gamma-palladium dichloride was studied in r2SCAN+rVV10, where its net spin moment equals 0.00 μB per atom. Within r2SCAN+rVV10, tetragonal Zn₃Se₂Br₂ (P-4m2, tetragonal) is found to have a net spin moment of 0.00 μB per atom. hexagonal WTi₃Zr₃Sb₂ (P-62m, hexagonal) was studied in r²SCAN (remark: the magnetic order is undecided), where its net spin moment equals 0.00 μB per atom. OsSi2 (C2/m) was studied in r²SCAN, where its net spin moment equals 0.00 μB per atom. Within r2SCAN+rVV10, HfS2 (P42/mnm) is found to have a net spin moment of 0.00 μB per atom. Within r²SCAN, GaSi3P (Pmn21) is found to have a net spin moment of 0.00 μB per atom. Within r²SCAN, orthorhombic Zn₂SrO₃ (Immm, orthorhombic) is found to have a net spin moment of 0.00 μB per atom. 1T-iridium ditelluride was studied in GGA-PBE, where its net spin moment equals 0.00 μB per atom. tetragonal Nb₃As₂Se₅ (I4mm, tetragonal) was studied in r²SCAN, where its net spin moment equals 0.00 μB per atom. Within r2SCAN+rVV10, Rb2PdAs2 (Cmcm) is found to have a net spin moment of 0.00 μB per atom. RbN3 (Immm) was studied in r2SCAN+rVV10, where its net spin moment equals 0.00 μB per atom. Within r2SCAN+rVV10, orthorhombic ordered Rb₀.₂₅Li₀.₇₅Cl (Pmmm, orthorhombic) is found to have a net spin moment of 0.00 μB per atom. hexagonal ordered Ba₀.₅Sr₀.₅ThN₂ (P6₃/mmc, hexagonal) was studied in r2SCAN+rVV10, where its net spin moment equals 0.00 μB per atom. Within HSE, monoclinic BeRbAs (C2/m, monoclinic) is found to have a net spin moment of 0.00 μB per atom. monoclinic Au₂Cs₂P₂S₆ (C2/m, monoclinic) was studied in r2SCAN+rVV10, where its net spin moment equals 0.00 μB per atom. Within r²SCAN, orthorhombic SrPbC₂N₄ (Pmc2₁, orthorhombic) is found to have a net spin moment of 0.00 μB per atom.